monoclinic Ca2GeNi2 in C2/c, No. 15
functional: SevenNet-l3i5 (machine-learned potential)
remark: without LO-TO splitting
highest phonon wavenumber at q = 0 (without LO–TO splitting): 236 cm⁻¹

trigonal AcMgO6Re in P312, No. 149
functional: DFT-PBEsol
remark: without LO-TO splitting
highest phonon wavenumber at q = 0 (without LO–TO splitting): 815 cm⁻¹

rhombohedral O6Pb3Sn in R-3, No. 148
functional: DFT-PBEsol
remark: without LO-TO splitting
highest phonon wavenumber at q = 0 (without LO–TO splitting): 636 cm⁻¹

PdNi2Au3Sn6 in P-3m1
functional: PET-OMat-S (machine-learned potential)
remark: without LO-TO splitting
highest phonon wavenumber at q = 0 (without LO–TO splitting): 221 cm⁻¹

ZnInGeAs3 in Cm
functional: MACE-MPA-0 (machine-learned potential)
remark: without LO-TO splitting
highest phonon wavenumber at q = 0 (without LO–TO splitting): 243 cm⁻¹

ZrRhCuIn in F-43m
functional: DFT-PBEsol
remark: without LO-TO splitting
highest phonon wavenumber at q = 0 (without LO–TO splitting): 189 cm⁻¹

YHBrI in P63mc
functional: rVV10
remark: without LO-TO splitting
highest phonon wavenumber at q = 0 (without LO–TO splitting): 980 cm⁻¹

orthorhombic InPd8Sn2 in Immm, No. 71
functional: PET-OMat-S (machine-learned potential)
remark: without LO-TO splitting
highest phonon wavenumber at q = 0 (without LO–TO splitting): 193 cm⁻¹

monoclinic Se4Sn3 in C2/m, No. 12
functional: MACE-MPA-0 (machine-learned potential)
remark: without LO-TO splitting
highest phonon wavenumber at q = 0 (without LO–TO splitting): 159 cm⁻¹

cubic FeW3 in Fm-3m, No. 225
functional: PET-OMat-S (machine-learned potential)
remark: without LO-TO splitting
highest phonon wavenumber at q = 0 (without LO–TO splitting): 193 cm⁻¹

tetragonal AuSrZn3 in I4mm, No. 107
functional: PET-OMat-S (machine-learned potential)
remark: without LO-TO splitting
highest phonon wavenumber at q = 0 (without LO–TO splitting): 166 cm⁻¹

cubic BaInPd in P213, No. 198
functional: PET-OMat-S (machine-learned potential)
remark: without LO-TO splitting
highest phonon wavenumber at q = 0 (without LO–TO splitting): 176 cm⁻¹

cubic In2Ir in Fm-3m, No. 225
functional: DFT-PBEsol
remark: without LO-TO splitting
highest phonon wavenumber at q = 0 (without LO–TO splitting): 150 cm⁻¹

CaMgCu in Pbcm
functional: DFT-PBEsol
remark: without LO-TO splitting
highest phonon wavenumber at q = 0 (without LO–TO splitting): 294 cm⁻¹

tetragonal Cu2MnPt in I4/mmm, No. 139
functional: DFT-PBEsol
remark: without LO-TO splitting
highest phonon wavenumber at q = 0 (without LO–TO splitting): 246 cm⁻¹

Pd2Au2AgCu2 in C2/m
functional: PET-OMat-S (machine-learned potential)
remark: without LO-TO splitting
highest phonon wavenumber at q = 0 (without LO–TO splitting): 179 cm⁻¹

tetragonal AgCuSb in I4/mmm, No. 139
functional: DFT-PBEsol
remark: without LO-TO splitting
highest phonon wavenumber at q = 0 (without LO–TO splitting): 176 cm⁻¹

tetragonal As4Mg2SiSn in I-4, No. 82
functional: MACE-MPA-0 (machine-learned potential)
remark: without LO-TO splitting
highest phonon wavenumber at q = 0 (without LO–TO splitting): 355 cm⁻¹

monoclinic Cr2N5Zr3 in C2/m, No. 12
functional: PET-OMat-S (machine-learned potential)
remark: without LO-TO splitting
highest phonon wavenumber at q = 0 (without LO–TO splitting): 571 cm⁻¹

rhombohedral CuInSn in R-3m, No. 166
functional: PET-OMat-S (machine-learned potential)
remark: without LO-TO splitting
highest phonon wavenumber at q = 0 (without LO–TO splitting): 143 cm⁻¹

La2RhAs2 in P63/mmc
functional: PET-MAD-S 1.6 (machine-learned potential)
remark: without LO-TO splitting
highest phonon wavenumber at q = 0 (without LO–TO splitting): 214 cm⁻¹

MgSc2Sn2 in P4/mbm
functional: DFT-PBEsol
remark: without LO-TO splitting
highest phonon wavenumber at q = 0 (without LO–TO splitting): 264 cm⁻¹

Ir3Ni in Pmmm
functional: DFT-PBEsol
remark: without LO-TO splitting
highest phonon wavenumber at q = 0 (without LO–TO splitting): 235 cm⁻¹

tetragonal Cu4MnPd4 in I4/mmm, No. 139
functional: MACE-MPA-0 (machine-learned potential)
remark: without LO-TO splitting
highest phonon wavenumber at q = 0 (without LO–TO splitting): 231 cm⁻¹